Calculated properties

An O atom (bonded to 1 Ga and 2 Zn; 3.44 Å from the defect) at an O vacancy holding one H (charge -1; as H on metal; the missing O was bonded to 1 Ga and 3 Zn; nearest metals Zn at 1.3 Å, Ga at 1.7 Å, Zn at 2.0 Å, Zn at 2.1 Å and Zn at 3.2 Å) in amorphous ternary oxide containing gallium and zinc in a mole ratio of 1 to 2 was studied in HSE06 on r²SCAN geometries (remark: such values missed their lab check; a learned potential made the glass; it may ionize in a larger cell; metals trap two of the electrons, and in HSE06 such forms are almost never as stable as charge +1), where its C_Q (e²qQ/h) of ¹⁷O equals 4.35 MHz.

A complex of Cl replacing C and B replacing C in 4H-carborundum in P6<sub>3</sub>mc, No. 186 (4H polytype, charge -1, spin 1/2, on the hexagonal site of C and the quasi-cubic site of C, about C1 symmetry, nucleus: Si with 4 C at 1.89 to 1.90 Å and 1 Si at 2.65 Å, 2.65 Å from the atom with the most spin) was studied in DD-PBE0 on HSE06 geometries (remark: the isotropic part lacks core polarization), where its isotropic HFCC of ²⁹Si equals -23.9 MHz and its axial component b of the ²⁹Si hyperfine tensor (A∥ = a + 2b) equals -1.19 MHz.

Co diffusing by the vacancy mechanism in trimolybdenum silicide in Pm-3n, No. 223 (substitutional on the Mo site, paired with V_Mo) was studied in PBEsol on r²SCAN geometries, where its m_Co at the TS equals 0 μB.

Within RPBE ΔSCF on r²SCAN+rVV10 geometries, a C atom (bonded to 2 H, N and C) of intact adsorbed HNEtMe on clean Mo(110) (surface concentration Γ = 0.89 nm⁻²) (remark: its lab check passed, but had no case like this) is found to have a C 1s BE (vs. E<sub>F</sub>, one-point calibration to experiment) of 286.01 eV.

Al on Zr's site next to a vacancy of O in monoclinic ZrO2 in P21/c (charge 0, spin 1/2, on the O site with 3 Zr at a mean 2.09 Å, about C1 symmetry, nucleus: Zr with 7 O at 2.07 to 2.29 Å, 3.4 Å from the atom with the most spin) was studied in PBEsol on HSE06 geometries (remark: hardly checked against measurements for such a metal; much of the isotropic part may be the PAW potential's error; the isotropic part is numerically unsure by about 3 MHz; the orbital term is left out, and may be large; the isotropic part lacks core polarization), where its ⁹¹Zr isotropic hyperfine coupling constant equals -10.2 MHz.

Within r²SCAN ΔSCF, an O atom (of a hydroxyl; neighbours Zn at 1.92 Å (which has 4 O), Zn at 2.11 Å (4 O), Zn at 2.21 Å (4 O); H at 0.976 Å; 0.98 Å from the defect) at interstitial H (charge +1; as a hydroxyl; nearest metals Zn at 2.4 Å, Zn at 2.4 Å, Zn at 2.4 Å, Zn at 2.7 Å and Ga at 2.7 Å) in amorphous ternary oxide containing gallium and zinc in a mole ratio of 1 to 1 (remark: a learned potential made the glass; without the cell's charged background, about 0.2 eV higher per unit of positive charge) is found to have an E<sub>B</sub>(O 1s) − ⟨E<sub>B</sub>(O 1s, defect-free film)⟩ of 1.61 eV.

Se on Si's site next to Sn on Si's site in diamond cubic Si in Fd-3m (net spin 0 μB at charge +2 and 1 μB at charge +1) was studied in DD-r²SCAN (remark: such barriers missed their lab check, and real ones can be far lower), where its E<sub>b</sub>,p (classical, CC diagram, q = +1 before capture) equals 1.38 eV and its hole capture barrier from Marcus theory (initial charge state +1) equals 1.59 eV.

an intermediate of the gas-phase oxidative addition Rh(Me-amd)(CO) + H2S → RhH(Me-amd)(SH)(CO) (singlet, with both the old and the new bonds; Me-amd: N,N'-dimethylacetamidinate) was studied in ωB97X-D3(BJ), where its S-H bond length (bond that breaks during the reaction) equals 1.49 Å, its bond order (Mayer) of the S–H bond broken on going from reactants to products equals 0.67, its Rh-S internuclear distance for the bond formed in going from reactants to products equals 2.37 Å, its Mayer bond order of the new Rh–S bond made by the reaction equals 0.60, its Rh-H internuclear distance for the bond formed in going from reactants to products equals 1.73 Å and its Mayer bond order of the new Rh–H bond made by the reaction equals 0.37.

An O atom (bonded to 3 Ga; 2.51 Å from the defect) at interstitial H (charge -1; as a hydroxyl; nearest metals Ga at 2.5 Å, Zn at 2.6 Å, Ga at 2.7 Å, Zn at 2.8 Å and Ga at 3.0 Å) in amorphous ternary oxide containing gallium and zinc in a mole ratio of 5 to 1 was studied in HSE06 on r²SCAN geometries (remark: such values missed their lab check; a learned potential made the glass; metals trap two of the electrons), where its C_Q (e²qQ/h) of ¹⁷O equals 6.46 MHz.

Within r²SCAN+rVV10, vanadium replacing In in indium monoantimonide is found to have a minimum V–Sb interatomic distance in charge state 0 of 2.70 Å and an off-center displacement of V (charge state 0) of 0.12 Å.

Within r2SCAN, a missing nitrogen atom with 2 added hydrogen atoms near the Si(001)/Si<sub>2</sub>N<sub>2</sub>O interface (located in Si, interface 1 at a distance of 0.2 Å) (remark: one site in one model; not checked against measurements) is found to have an E<sub>B</sub> (positive = exothermic binding) from 2 atomic H, same charge 0 on both sides of the reaction of 5.04 eV, an E<sub>B</sub> (positive = exothermic binding) from 2 atomic H, same charge -1 on both sides of the reaction of 4.80 eV and a binding energy w.r.t. 2 gas-phase H atoms (positive when bound), Fermi level at the conduction band edge of Si of 4.81 eV.

Within HSE06, Ni on Ti's site in anatase TiO2 in I41/amd (charge +2, spin 1, about C2 symmetry, nucleus: Ni with 6 O at 1.84 to 1.86 Å, part of the defect, 1.84 Å from the atom with the most spin) (remark: not checked against measurements; a lower, rearranged state exists) is found to have a nuclear quadrupole coupling constant e²qQ/h of ⁶¹Ni of -14.9 MHz and a quadrupole asymmetry parameter of 0.21.

An O atom (bonded to 1 Ga and 2 Zn at 1.81 to 1.94 Å) in amorphous In-Ga-Zn oxide (In:Ga:Zn = 1:3:6) (defect-free, quenched sample 6) was studied in r²SCAN with semicore states (remark: such values missed their lab check; a learned potential made the glass), where its C_Q (e²qQ/h) of ¹⁷O equals 4.04 MHz.

A Ga atom (bonded to 4 O; 3.84 Å from the defect) at an O vacancy (charge 0; the missing O was bonded to 3 Ga; nearest metals Ga at 1.5 Å, Ga at 1.5 Å, Ga at 3.4 Å, Ga at 3.7 Å and Ga at 3.7 Å) in amorphous ternary oxide containing indium and gallium in a mole ratio of 1 to 5 was studied in r2SCAN (remark: not checked against measurements; a learned potential made the glass; includes a lasting rearrangement of the glass; with the core hole its sign may differ), where its initial-state gallium 1s core-electron binding energy minus its mean value in the film without defects equals 0.64 eV and its initial-state chemical shift of the Ga 1s XPS binding energy from the same atom's defect-free value equals 0.55 eV.

Within RPBE ΔSCF on r²SCAN+rVV10 geometries, a Ru atom (bonded to 8 C, and to 3 Co of the surface) of intact adsorbed (benzene)(1,3-cyclohexadiene)ruthenium on clean Co(0001) (surface concentration Γ = 1.19 nm⁻²) (remark: not checked against measurements; partly dissociated, with a bond stretched by over 18%; less sure for a transition metal in a compound) is found to have a core-level Ru 3d5/2 binding-energy shift (relative to Ru bonded to 10 C in gaseous Ru(C6H6)(chd), after adding the adsorbate-free surface's work function) of -0.60 eV.

the reaction [CH3][N]1[SiH2]2[N]([CH3])[C]12[CH3]* → [CH3][N]1[SiH]2[N]([CH3])[C]12[CH3]* + H* on Ni/Si-terminated NiSi(010) (axes b < a < c) was studied in harmonic transition-state theory on r²SCAN+rVV10//rev-vdW-DF2 (remark: the same calculation in rev-vdW-DF2 missed its lab check on barriers; a bond is so stretched that an adsorbate may be little more than its pieces), where its log₁₀ of the forward rate constant k<sub>f</sub> (s⁻¹) at 200 °C equals 11.3, its log₁₀ of the forward rate constant k<sub>f</sub> (s⁻¹) at 300 °C equals 11.7 and its log₁₀ of the forward rate constant k<sub>f</sub> (s⁻¹) at 400 °C equals 12.0.

Within LAK with a full core hole on r²SCAN geometries, an O atom (neighbours Zn at 1.95 Å (which has 4 O), Zn at 1.96 Å (4 O), Zn at 2.00 Å (4 O), Ga at 2.11 Å (5 O)) in amorphous ternary oxide containing gallium and zinc in a mole ratio of 1 to 5 (pristine structure from quench run 3, 1 eV line broadening, absolute energy scale set by the measured peak of ZnO) (remark: such values missed their lab check; a learned potential made the glass) is found to have a X-ray absorption onset E<sub>onset</sub> at the O K edge (0.25 Mb criterion) of 531.99 eV, a center of mass of the O K-edge XAS spectrum between 528 and 548 eV of 538.56 eV, a position of the 1st of 2 absorption peaks at the O K edge of 534.2 eV and an energy position of oxygen K-edge XANES peak 2 of 2 of 544.1 eV.

The removal of one surface atom as Pd(g) on initially clean Pd(111) after adsorption of 7.6 Cl atoms per nm² (surface unit cell of 0.79 nm²) was studied in r²SCAN+rVV10 (remark: not checked against measurements; an upper bound; its electronic state is in doubt; r2SCAN+rVV10's magnetism here may be an artefact), where its ΔE<sub>removal</sub> at the most favorable site found, with any ligands drawn from the surface equals 4.84 eV.

P on Ga's site in zinc-blende GaP in F-43m (charge -1, spin 1/2, about C3v symmetry, nucleus: Ga with 4 P at 2.35 to 2.37 Å, 3.11 Å from the atom with the most spin, mean of 3 alike) was studied in PBEsol on HSE06 geometries (remark: the isotropic part lacks core polarization), where its isotropic hf interaction constant a of ⁶⁹Ga equals -12.3 MHz and its ⁶⁹Ga anisotropic hyperfine parameter b (A∥ = a + 2b) equals -0.89 MHz.

Within r²SCAN+rVV10, one Kr atom on free-standing monolayer h-BN with a 13-atom hole (the three rings about one B) whose 9 rim atoms each carry one H (remark: r2SCAN+rVV10 missed its lab check on the few such cases measured) is found to have an E(physisorbed system) − E(clean surface) − E(free adsorbate) of -0.176 eV.

Within RPBE//rev-vdW-DF2, the reaction SiHCl<sub>3</sub>* → SiCl<sub>3</sub>* + H* on Si-terminated tetragonal WSi<sub>2</sub>(112) precovered with 4.8 CH<sub>3</sub> per nm² (1.24 nm² surface supercell) (remark: the layer rearranges into a higher form than its reference, and a lower one may exist; the reactant is unbound in this method, so this means little) is found to have a transition-state energy relative to the adsorbed reactant of 2.40 eV.

the CsCl-type RuAl Σ3 (111)[1-10] symmetric tilt boundary with Ag replacing Ru (GB solute coverage = 1.62 atoms nm⁻²) was studied in PBEsol + Landauer transport (remark: the same calculation in r2SCAN missed its lab check on pure metals' clean boundaries; the solute hardly binds there; the solute's site lies off the boundary plane; may not be converged), where its added area-specific resistance vs. the undoped boundary equals -0.020 fΩ m², its resistance-area product equals 1.47 fΩ m², its ⟨R⟩, average electron reflection probability equals 67.1 % and its area-normalised Landauer conductance, G/A equals 0.4554 ×10¹⁵ S/m².

Hf<sub>0.5</sub>Zr<sub>0.5</sub>O<sub>2</sub>, tetragonal, S.G. P42/nmc, cation sites 3.12% Sr and 3.12% W (fully relaxed Hf<sub>15</sub>Zr<sub>15</sub>SrWO<sub>64</sub> supercell, one special quasi-random structure) was studied in PBEsol (remark: not checked against measurements), where its shortest pseudocubic lattice parameter equals 5.071 Å, its median of the three pseudocubic lattice parameters equals 5.086 Å and its longest cell edge in the pseudocubic setting equals 5.189 Å.

Within transition-state theory on RPBE with r²SCAN+rVV10's prefactor, a single Ta adatom on bare TiC(100) (remark: the same calculation in r2SCAN+rVV10 missed its lab check on barriers) is found to have a per-path rate constant for hopping in the lowest-barrier direction at 25 °C of 2.6e-06 s⁻¹, a per-path rate constant for hopping in the lowest-barrier direction at 100 °C of 0.013 s⁻¹, a per-path rate constant for hopping in the lowest-barrier direction at 250 °C of 230 s⁻¹ and a per-path rate constant for hopping in the lowest-barrier direction at 400 °C of 52000 s⁻¹.

Within G0W0@ωB97X-D3(BJ)//ωB97X-D3(BJ), gaseous Zr(NMe2)2 (name: bis(dimethylamido)zirconium) (remark: not checked against measurements; a ground state's spin is unsure; spin-contaminated) is found to have an electron binding energy of occupied level 1, numbered downward from the highest with degenerate levels taken together of 5.6 eV, an electron binding energy of occupied level 2, numbered downward from the highest with degenerate levels taken together of 8.3 eV, an electron binding energy of occupied level 3, numbered downward from the highest with degenerate levels taken together of 8.7 eV, an electron binding energy of occupied level 4, numbered downward from the highest with degenerate levels taken together of 11.1 eV, an electron binding energy of occupied level 5, numbered downward from the highest with degenerate levels taken together of 13.2 eV and an electron binding energy of occupied level 6, numbered downward from the highest with degenerate levels taken together of 13.9 eV.

an N vacancy with added 2 F near the interface of SiO2 on the polar faces of GaN (1.3 Å into the GaN from interface 1, the Ga face, (0001), of GaN against SiO2) was studied in HSE06 (remark: one site in one model; the defect moves or rebonds away from this site; not checked against measurements), where its E<sub>B</sub> (positive = exothermic binding) from 2 atomic F, same charge +1 on both sides of the reaction equals 8.89 eV.

Within r²SCAN ΔSCF on r²SCAN+rVV10 geometries, an N atom (bonded to 2 H and N) of intact adsorbed N2H4 on SiO<sub>2</sub>(101) (α-cristobalite, 4.9 F nm⁻²) (surface concentration Γ = 0.61 nm⁻²) (remark: not checked against measurements) is found to have a ΔE<sub>B</sub>(N 1s) relative to N coordinated by 2 H and one N in N<sub>2</sub>H<sub>4</sub> gas of 1.25 eV, an initial-state contribution to the N 1s core-level shift relative to N bonded to 2 H and N in gas-phase N<sub>2</sub>H<sub>4</sub> of 2.20 eV and a relaxation contribution to the N 1s chemical shift, referenced to nitrogen bonded to 2 H and one N in the free N<sub>2</sub>H<sub>4</sub> molecule of -0.95 eV.

Within all-electron r²SCAN ΔSCF on r²SCAN+rVV10 geometries, a C atom (bonded to H and 2 N; C-N 1.32 to 1.36 Å) of gaseous 1,2,4-triazole (free molecule) is found to have a C 1s core-level shift with respect to C bound to 4 H atoms in gaseous CH<sub>4</sub> of 1.26 eV.

Within RPBE//rev-vdW-DF2, HCOOH adsorbed on the MeCp-precovered Rh(211) surface (1.7 MeCp/nm²) (1.78 nm² surface supercell) (remark: the same calculation in rev-vdW-DF2 missed its lab check on clean surfaces; the layer has a lower arrangement that the search missed) is found to have an adsorption energy, with more negative values meaning stronger binding of -0.28 eV.

the reaction 2 Ni(PF3)4(g) + 3/2 [Al(N(CH3)2)3]2(g) → Ni2Al3(s) + 8 PF3(g) + 9 CH3NCH2(g) + 9/2 H2(g) was studied in ωB97M-V with measured sublimation enthalpies and rev-vdW-DF2's formation energy of the solid (remark: this method missed its lab check), where its ΔH<sub>r</sub> at 298 K equals 14.87 eV.

Zr on La's site in rhombohedral LaAlO3 in R-3c was studied in HSE06, where its minimum Zr–O interatomic distance in charge state +1 equals 2.23 Å, its off-center displacement of Zr (charge state +1) equals 0.32 Å, its minimum Zr–O interatomic distance in charge state 0 equals 2.24 Å, its off-center displacement of Zr (charge state 0) equals 0.63 Å, its minimum Zr–O interatomic distance in charge state -1 equals 2.24 Å and its off-center displacement of Zr (charge state -1) equals 0.74 Å.

Within PBEsol on r²SCAN geometries, Cr migration by the interstitial mechanism in WN in Pm-3m (remark: not checked against measurements) is found to have a 3D migration barrier of 5.91 eV and a solution energy at the highest saddle point, relative to bulk Cr of 5.36 eV.